When melt-quenched amorphous Si₃₀B₈.₅O₃₉.₄N₂₂.₂ is calculated with r²SCAN with HSE06's shift (remark: a learned potential made the glass), the computed Eg (Tauc) is 5.43 eV and the n (λ = 633 nm) is 1.661. We ran r²SCAN with HSE06's shift on melt-quenched amorphous Si₂₅.₅Al₁₂.₅O₄₆.₅N₁₅.₅ (remark: a learned potential made the glass) and found that its computed Eg (Tauc) is 5.82 eV and its n (λ = 633 nm) is 1.687. We ran r²SCAN with HSE06's shift on melt-quenched amorphous Ti₁₈.₂Y₁₈.₂O₆₃.₆ (remark: a learned potential made the glass) and found that its computed Eg (Tauc) is 4.38 eV and its n (λ = 633 nm) is 2.170. We ran r²SCAN with HSE06's shift on amorphous Hf62Al22Si8Zr8 oxide (remark: a learned potential made the glass) and found that its computed Eg (Tauc) is 5.58 eV and its n (λ = 633 nm) is 1.979. When melt-quenched amorphous Si₀.₆Li₀.₂P₀.₂O₁.₈ is calculated with r²SCAN with HSE06's shift (remark: a learned potential made the glass), the computed Eg (Tauc) is 7.49 eV and the n (λ = 633 nm) is 1.498. We ran r²SCAN with HSE06's shift on melt-quenched amorphous Hf₂₃.₅Al₁₇.₇O₂₉.₄N₂₉.₄ (remark: a learned potential made the glass) and found that its computed Eg (Tauc) is 3.58 eV and its n (λ = 633 nm) is 2.256. We ran r²SCAN with HSE06's shift on melt-quenched amorphous Si₂₅.₃Al₆.₂Mg₅.₄B₄.₆O₃₁.₆N₂₆.₉ (remark: a learned potential made the glass) and found that its computed Eg (Tauc) is 5.08 eV and its n (λ = 633 nm) is 1.761. We ran r²SCAN with HSE06's shift on amorphous Ta62Ge38 oxide (remark: a learned potential made the glass) and found that its computed Eg (Tauc) is 4.95 eV and its n (λ = 633 nm) is 1.933. We ran r²SCAN with HSE06's shift on amorphous Zr75Ba14Al11 oxide (remark: a learned potential made the glass) and found that its computed Eg (Tauc) is 5.22 eV and its n (λ = 633 nm) is 2.080. We ran r²SCAN with HSE06's shift on melt-quenched amorphous Y₂₁.₈Hf₁₇.₉O₄₄N₁₆.₃ (remark: a learned potential made the glass) and found that its computed Eg (Tauc) is 3.77 eV and its n (λ = 633 nm) is 2.214. When melt-quenched amorphous Al₂₃.₄Ba₁₅.₅Mg₅.₃O₅₅.₈ is calculated with r²SCAN with HSE06's shift (remark: a learned potential made the glass), the computed Eg (Tauc) is 4.99 eV and the n (λ = 633 nm) is 1.713. We ran r²SCAN with HSE06's shift on melt-quenched amorphous Si₁₆.₆B₁₂.₄Ge₆.₄O₆₄.₆ (remark: a learned potential made the glass) and found that its computed Eg (Tauc) is 6.50 eV and its n (λ = 633 nm) is 1.481.